Computed values

| Crystal | Space group | Theory | Remark | Transition-state energy for splitting H2O in r2SCAN [eV] |
|---|---|---|---|---|
| (010)-oriented Al4 Au5 Ir9 Mn8 surface | Cmmm, orthorhombic | DFT-r2SCAN | on (010), next to Au, at a higher saddle than the lowest, with the bond at 2.11 Å | 1.75 |